First-principles data

| Formula | Space group | System | Functional | Remark | Result |
|---|---|---|---|---|---|
| rhombohedral Y2SiSe | R-3m | using the Sc2SiSe cell parameters | r2SCAN+D3(BJ)-ATM | - | D(E) averaged from about 0.2 eV below to about 0.2 eV above EF 0.229 states/eV per atom; mean Fermi velocity ⟨vF⟩ 5.273 10⁵ m/s |
| tetragonal Ag3ScLa2 | P4/mmm | using the Ca2ScAg3 cell parameters | r2SCAN+D3(BJ)+SOC | - | D(E) averaged from about 0.2 eV below to about 0.2 eV above EF 0.881 states/eV per atom |
| tetragonal ZnCoY2C | P4/mmm | - | r2SCAN | - | D(E) averaged from about 0.2 eV below to about 0.2 eV above EF 0.554 states/eV per atom; intraband plasma frequency ωp (isotropic average) 4.068 eV; free-carrier plasma energy in the ab plane 3.421 eV; Drude plasma frequency for light polarized along c 5.123 eV; ρ0λ averaged over transport directions 13.35 10⁻¹⁶ Ω m²; in-plane ρλ product 19.03 10⁻¹⁶ Ω m² |
| orthorhombic PtTa | Cmcm | +1.5% (010) biaxial strain | BEEF-vdW | - | D(E) averaged from about 0.2 eV below to about 0.2 eV above EF 0.966 states/eV per atom; mean Fermi velocity ⟨vF⟩ 3.188 10⁵ m/s; E_strain 7.406 meV atom⁻¹; average in-plane stress (tensile positive) 4.669 GPa |
| hexagonal AuTa4SiC2 | P-6m2 | - | PBEsol | - | D(E) averaged from about 0.2 eV below to about 0.2 eV above EF 0.462 states/eV per atom; GH 92.70 GPa; modulus of elasticity (Hill average) 245.8 GPa; single-crystal elastic constant C11 325.8 GPa; single-crystal elastic constant C12 155.5 GPa; single-crystal elastic constant C13 207.5 GPa |
| Pd3Ag | Pm-3m | - | r2SCAN | - | D(E) averaged from about 0.2 eV below to about 0.2 eV above EF 0.992 states/eV per atom |
| BaPdSi2 | R-3m | - | SOGGA11 | - | D(E) averaged from about 0.2 eV below to about 0.2 eV above EF 0.373 states/eV per atom; mean Fermi velocity ⟨vF⟩ 5.653 10⁵ m/s; intraband plasma frequency ωp (isotropic average) 4.052 eV; free-carrier plasma energy in the ab plane 4.591 eV; Drude plasma frequency for light polarized along c 2.665 eV; ρ0λ averaged over transport directions 19.96 10⁻¹⁶ Ω m² |
| rhombohedral MgSe2 | R-3m | +2.4% (0001) biaxial strain | PBEsol | - | D(E) averaged from about 0.2 eV below to about 0.2 eV above EF 0.087 states/eV per atom; E_strain 7.511 meV atom⁻¹; average in-plane stress (tensile positive) 1.974 GPa |
| Cu7Al | Fm-3m | - | r2SCAN+D3(BJ)-ATM | - | D(E) averaged from about 0.2 eV below to about 0.2 eV above EF 0.249 states/eV per atom |
| orthorhombic Pb2Y | Cmcm | - | r2SCAN | - | D(E) averaged from about 0.2 eV below to about 0.2 eV above EF 0.446 states/eV per atom |
| orthorhombic GaTi3C | Cmcm | - | r2SCAN | - | D(E) averaged from about 0.2 eV below to about 0.2 eV above EF 0.617 states/eV per atom |
| cubic WVNbTi | F-43m | -1.5% (001) biaxial strain | r2SCAN+rVV10 | - | D(E) averaged from about 0.2 eV below to about 0.2 eV above EF 1.554 states/eV per atom; mean Fermi velocity ⟨vF⟩ 3.948 10⁵ m/s; E_strain 5.529 meV atom⁻¹; average in-plane stress (tensile positive) -3.966 GPa |
| orthorhombic SnAuSb2 | Cmmm | under 0.5 GPa | PBEsol | doubtful | D(E) averaged from about 0.2 eV below to about 0.2 eV above EF 0.454 states/eV per atom |
| AuZn | Pnma | - | PBEsol | - | D(E) averaged from about 0.2 eV below to about 0.2 eV above EF 0.286 states/eV per atom |
| trigonal ordered HfS0.5SeTe0.5 | P3m1 | uniaxial [11-20] strain of -0.75% | rev-vdW-DF2 | - | D(E) averaged from about 0.2 eV below to about 0.2 eV above EF 0.215 states/eV per atom |
| monoclinic MoBa3Se6 | C2/m | - | LDA | - | D(E) averaged from about 0.2 eV below to about 0.2 eV above EF 0.408 states/eV per atom |